Calculated properties

With DFT (PBEsol), we obtain for a free-standing 2D crystal of SnO (-2% in-plane biaxial strain) a lowest Γ-point phonon frequency excluding acoustic modes (imaginary reported as negative) of 110.4 1/cm.
With r2SCAN meta-GGA, we obtain for hexagonal Cs$_{2}$Pt in #194 a calculated smallest valence-to-conduction band gap at the same k-point of 2.014 eV.
Calculations on tetragonal Cd$_{2}$MgMoO$_{6}$ in #87 with DFT-LDA (remark: doubtful) yield an electron band mass of 0.34 m₀.
Calculations on IrCu3N in Pm-3m with revPBE yield an atomic volume of 12 Å^3/atom.
With SCAN, we obtain for monoclinic Ti$_{4}$MoN$_{5}$ in #12 ((001)-plane biaxial strain: -3%) a calculated band gap of 0.0 eV.
Calculations on trigonal InGa$_{2}$PAs$_{2}$ in #156 with optB88-vdW yield an enthalpy of formation of -0.3 eV/atom.
Calculations on orthorhombic SnO$_{2}$ in #74 with MACE-MPA-0+D3(BJ) (machine-learned potential) yield an enthalpy of formation of -1.6 eV/atom. As measured, SnO2 (tetragonal, P42/mnm) has a formation enthalpy of -580.7 kJ/mol (298 K).
With TPSS, we obtain for rock-salt HfC in Fm-3m (-2% uniaxial strain along [001]) an atomic volume of 12 Å^3/atom.